DFT results

formula & symmetry & system & method & remark & result \\
\hline
Zr9Mo4B & P63/mmc & (10-10) surface & DFT-r2SCAN & on the first side of (10−10), N next to Zr, H to Mo and Zr & r2SCAN energy of NH$_{3}$ fragments coadsorbed on neighboring sites -2.38 eV \\
hcp yttrium & P6$_{3}$/mmc & - & DFT-r2SCAN & - & maximum local magnetic moment 0.41 μ_B; net magnetization 0.24 T; magnitude of the spin polarisation of the Fermi-level density of states 7 %; min(E$_{non}$-FM) − E$_{FM}$ 6 meV per magnetic atom \\
half-Heusler TiPtSn & - & - & r2SCANh & - & calculated electronic band gap 1.48 eV \\
orthorhombic cadmium diphosphide (CdP$_{2}$) & Pna2$_{1}$ & - & derived from a search for surface states (r2SCAN+rVV10) & - & surface band gap as a percentage of the bulk gap at the semi-local level 100 % \\
rhombohedral BaCu$_{4}$P$_{2}$ (10$\bar{1}$7) surface & R$\bar{3}$m & - & DFT-r2SCAN & - & E$_{surf}$ 0.84 J m⁻² \\
orthorhombic TiRe$_{3}$ & Immm & - & DFT-r2SCAN & - & modulus of rigidity (G) 156 GPa; modulus of elasticity in tension 402 GPa \\
MgHfO3 & R-3 & - & G0W0 with spin-orbit coupling & - & calculated electronic band gap 7.59 eV \\
L12 MnNi$_{3}$ (111) surface & Pm$\bar{3}$m & - & DFT-r2SCAN & - & E$_{surf}$ 2.19 J m⁻² \\
monoclinic Tl$_{2}$CdBr$_{8}$ & C2/m & - & r2SCAN+rVV10 & - & crystal density 5.57 g/cm3; E$_{hull}$ (compound itself excluded from the hull) 14 meV per atom; cohesive energy (E$_{coh}$) 2.32 eV/atom \\
monoclinic SnGe$_{2}$O$_{6}$ (310) surface & C2/c & - & DFT-r2SCAN & perhaps lowered by a distortion & E$_{surf}$ 0.99 J m⁻² \\
Cu2CdSiTeSe3 & Cm & neutral Te vacancy & DFT-r2SCAN & - & total magnetic moment difference (cell with one vacancy minus perfect cell) 0.00 μ_B \\
trigonal Ag$_{7}$Au$_{2}$ & P$\bar{3}$1m & - & DFT-r2SCAN & - & compression modulus 114 GPa \\
defect chalcopyrite zinc gallium sulfide & - & - & r2SCAN+rVV10 & - & modulus of rigidity (G) 33 GPa; modulus of elasticity in tension 82 GPa \\
tetragonal PbHf$_{24}$Ge$_{7}$O$_{64}$ & P$\bar{4}$2m & - & DFT-r2SCAN & - & calculated electronic band gap 3.63 eV \\
YPt3Al2 & Imma & (101) surface & DFT-r2SCAN & on (101), S next to Al and Y, H to Pt & r2SCAN energy of H$_{2}$S fragments coadsorbed on neighboring sites -2.27 eV \\
monoclinic Sc$_{6}$Cu$_{2}$O (10$\bar{3}$) surface & P2$_{1}$/c & - & DFT-r2SCAN & - & E$_{surf}$ 1.65 J m⁻² \\